r2SCAN+rVV10 run on Si(111) capped by a monolayer of H, one on each topmost Si, etch step (*Si)GeH(OH)2 + HF(g) → *SiH + GeHF(OH)2(g) (HF breaking the last Ge-Si back bond), 1.15 nm² slab cell finished: Ge-F separation at the saddle point (bond formed in the reaction) = 2.10 Å, Si-H separation at the saddle point (bond formed in the reaction) = 1.72 Å, fluorine-hydrogen distance in the transition-state geometry, for the bond that breaks = 1.33 Å, germanium-silicon distance in the transition-state geometry, for the bond that breaks = 2.78 Å, ν_imag of the transition state (lower bound) = 918 cm-1